r2SCAN ΔSCF on HSE06 geometries run on all-amorphous Al2O3-on-In3GaZn2O8 stack, In atom (bonded to 5 O at 2.05 to 2.40 Å; 3.2 Å from the defect's centre; 5.5 Å into the amorphous In3GaZn2O8 from the interface) at an O vacancy (charge +2; 2.8 Å into the amorphous In3GaZn2O8 from the interface) in a stack (remark: atoms' shifts narrowly missed their lab check; one small model of the interface; includes a wider rearrangement of the stack; atoms move off their sites) finished: In 3d XPS peak shift toward higher binding energy from the average position inside the amorphous In3GaZn2O8 before the defect is introduced = 0.49 eV